DFT results

cubic strontium titanium oxide (SrTiO3) (space group Pm-3m, no. 221), cubic perovskite lattice, sheared along [1-10] on the (110) plane, other strains unconstrained by GGA-PBEsol (remark: not checked against measurements; in r2SCAN the structure is unstable, or nearly so, even before it's strained; earlier instabilities weren't tested) → engineering shear strain γ at the ideal shear strength 31.5 %
tetragonal tungsten disilicide (WSi2) (space group I4/mmm, no. 139), C11b-type, sheared along [1-11] on the (110) plane, remaining stresses relaxed to zero by RPBE (remark: not checked against measurements) → engineering shear strain γ at the ideal shear strength 24.5 %
Au (space group Fm-3m), in shear on (001) along [110], other stresses relaxed by GGA-PBEsol (remark: not checked against measurements; in r2SCAN an instability sets in before the peak) → engineering shear strain γ at the ideal shear strength 15.3 %
hexagonal zinc(II) oxide (ZnO) (space group P6_3mc, no. 186), hexagonal wurtzite, shear plane (11-22), shear direction [-1-123], cell otherwise free to deform by RPBE (remark: not checked against measurements) → engineering shear strain γ at the ideal shear strength 24.5 %